Formula & Space group & System & Theory & Remark & Result \\
\hline
TaMo6 & R-3m & - & vdW-DF2 & - & density of electronic states g(E) within roughly 0.2 eV on either side of the Fermi level 0.533 states/eV per atom \\
rhombohedral MnNiF6 & #148 & (11-20) facet, 9.9 Å film & HISS & - & CBM depth below vacuum 9.0 eV \\
Ba4Rh2AgAuN2 & I4/mmm & - & PBEsol & - & polycrystalline longitudinal sound velocity 3.759 km s⁻¹; transverse wave speed c_T in a polycrystalline solid 2.002 km s⁻¹; Debye temperature derived from elastic moduli 230.4 K \\
GdPd2Ge2 & Fmmm & - & PBEsol & - & bulk modulus B_0 123 GPa \\
Y6Al2O & Fm-3m & - & PBEsol & - & density of electronic states g(E) within roughly 0.2 eV on either side of the Fermi level 0.771 states/eV per atom \\
tetragonal Sc2MoO6 & #136 & - & PBEsol & - & volume per atom 12 Å³ per atom \\
rhombohedral Pd2AuSi4 & #166 & (11-20) facet, 9.7 Å film & HSE06 & - & electron work function 4.6 eV \\
Sr3In4Al2 & C2/m & (010) surface, 9.7 Å film & r2SCAN & - & electron work function 3.6 eV \\
hexagonal Ti2W3N5 & #187 & neutral v_W (site 1 of 2), 40-atom cell & PBEsol & - & density of electronic states g(E) within roughly 0.4 eV on either side of the Fermi level 0.383 states/eV per atom \\
hexagonal Ru3Co & #194 & (0001) facet, 6.2 Å film & PBEsol & - & electron work function 5.2 eV \\
monoclinic SnPt2O6 & #12 & - & r2SCAN+D3(BJ) & - & volume per atom 12 Å³ per atom \\
trigonal ordered W0.75Mo0.25SSe0.5Te0.5 & #156 & neutral Mo_Se (site 2 of 2), 36-atom cell, from the pure elements & r2SCAN+rVV10 & - & ΔE_f 4.9 eV \\
monoclinic Na3Tl2Br5 & #12 & (1 0 0) facet, 18.9 Å film & r2SCAN & - & ionisation energy 6.3 eV \\
tetragonal Ti2CrAg & #123 & (1 1 0) facet, 6.4 Å film & r2SCAN & - & nearest-neighbor distance averaged over all atoms 2.577 Å; slab thickness between the outermost nuclei 4.328 Å; shortest interatomic distance 2.418 Å \\
tetragonal HfPt2Au & #123 & (1 1 0) facet, 12.2 Å film & LDA & doubtful: it includes the strain energy of another functional's geometry & specific surface energy 1.6 J/m2 \\
TaNi7As2 & I4/mmm & (100) surface, 3.7 Å film & HSE06 & doubtful: it includes the strain energy of another functional's geometry & specific surface energy 1.6 J/m2 \\
orthorhombic Hf5W & #65 & - & HISS & - & volume per atom 22 Å³ per atom \\
NiSe2V2O10 & P-1 & - & OFR2 & - & maximum local spin moment 1.515 Bohr magnetons \\
Au5Ag2 & C2/c & - & PBEsol & - & volume per atom 17 Å³ per atom \\
Hf2S3 & C2/m & (010) surface, 5.3 Å film & r2SCAN & - & density of electronic states g(E) within roughly 0.2 eV on either side of the Fermi level 0.431 states/eV per atom \\
HfSn2S4Se2 & C2/m & sheet, 1 layer & r2SCAN+D3(BJ) & - & nearest-neighbor distance averaged over all atoms 2.595 Å; vertical height h between the lowest and highest atoms 3.258 Å; cell parameter a 3.703 Å; cell length b 19.22 Å \\
monoclinic Ti4Mo3 & #12 & - & PET-OMat-S (machine-learned potential) & - & E_f -0.1 eV/atom \\
orthorhombic Au5Cu6Zn & #71 & - & HISS & - & density of electronic states g(E) within roughly 0.4 eV on either side of the Fermi level 0.222 states/eV per atom \\
rhombohedral TaTe2H & #160 & - & r2SCAN+rVV10 & - & theoretical maximum bandgap in the neighbourhood of the Fermi energy 1.464 eV; theoretical gap between the highest occupied and lowest unoccupied levels 1.464 eV \\